DFT results

Q: What does vdW-DF-C09 give for WMoS<sub>4</sub> in #160 (+2% strain applied along the [11-20] axis)?
A: The hole effective mass (harmonic mean over directions) is 0.592 m₀.

Task: estimate the PBE+D3(BJ) result for Cd<sub>2</sub>Zn<sub>2</sub>Se<sub>2</sub>TeS in #143.
Answer: hole effective mass (harmonic mean over directions) 0.254 m₀

Task: estimate the GFN1-xTB (tight binding) result for WMoS<sub>2</sub>Se<sub>2</sub> in #8 (+3.6% strain applied along the [001] axis).
Answer: hole effective mass (harmonic mean over directions) 0.845 m₀, strain-induced change in total energy 10.41 meV/atom and uniaxial normal stress (compression negative) 4.949 GPa

Task: estimate the PBE result for lutetium scandate (LuScO<sub>3</sub>) in #12 (remark: doubtful).
Answer: hole effective mass (harmonic mean over directions) 1.162 m₀

Q: What does LAK give for SnSi2Ge3 in Cm (Cm order)?
A: The hole effective mass (harmonic mean over directions) is 0.113 m₀ and the ΔE vs. Imm2 order is 17.77 meV/atom.

Q: What does PBEsol give for MgCd4Zn3O8 in Pm (+1.2% uniaxial strain along [001]) (remark: doubtful: the gap is so narrow that the bands may be inverted)?
A: The hole effective mass (harmonic mean over directions) is 0.188 m₀.

Q: What does r2SCAN give for an isolated sheet of gallium telluride (GaTe) (+6% in-plane uniaxial strain perpendicular to the shortest lattice vector, other dimensions fixed)?
A: The hole effective mass (harmonic mean over directions) is 1.257 m₀, the strain-induced change in total energy is 23.64 meV/atom and the in-plane uniaxial stress (+ tensile, − compressive) is 3.426 N/m.

Task: estimate the PBE result for Al<sub>2</sub>TaNbN<sub>4</sub>O<sub>2</sub> in #1 (-1.6% strain applied along the [100] axis).
Answer: hole effective mass (harmonic mean over directions) 2.305 m₀, strain-induced change in total energy 1.585 meV/atom and uniaxial normal stress (compression negative) -1.855 GPa